DFT-HSE06 predicts that CaMgZn2Al (space group I-4m2) (-1.5% biaxial strain in the (001) plane) has a density of states within about 0.2 eV of the Fermi level of 0.418 states/eV per atom and a mean in-plane stress, positive in tension of -0.979 GPa.

DFT (LDA) predicts that MoWV2 (space group No. 225) has a density of states within about 0.2 eV of the Fermi level of 0.660 states/eV per atom and a mean Fermi velocity of 6.716 10⁵ m/s.

DFT-r2SCAN predicts that Zn3IrAu2 (space group P4/mmm) has a density of states within about 0.2 eV of the Fermi level of 0.223 states/eV per atom.

DFT-PBEsol predicts that Ti2CN (space group Pmmn) has a density of states within about 0.2 eV of the Fermi level of 0.282 states/eV per atom.

DFT-r2SCAN predicts that ScRhZn2 (space group I4/mmm) (on the lattice of ScRhCu2) has a density of states within about 0.2 eV of the Fermi level of 0.246 states/eV per atom, a mean Fermi velocity of 8.190 10⁵ m/s, a Drude plasma energy (mean over directions) of 5.697 eV, a Drude plasma energy (in the basal plane) of 6.070 eV, a Drude plasma energy (along c) of 4.869 eV and a resistivity times mean free path, ρλ (mean over directions) of 12.95 10⁻¹⁶ Ω m².

optB86b-vdW predicts that TaNb3AsBi3 (space group No. 25) has a density of states within about 0.2 eV of the Fermi level of 0.294 states/eV per atom.

r2SCAN+D3(BJ)-ATM gives CuGeSbTe (space group No. 160) (at the lattice parameters of CuGeAsTe) a density of states within about 0.2 eV of the Fermi level of 0.143 states/eV per atom.

r2SCAN+rVV10 predicts that NiNa2O2 (space group No. 166) has a density of states within about 0.2 eV of the Fermi level of 0.433 states/eV per atom, a spin polarisation near the Fermi level of 75.72 % and a largest spin moment on one atom of 1.376 μB.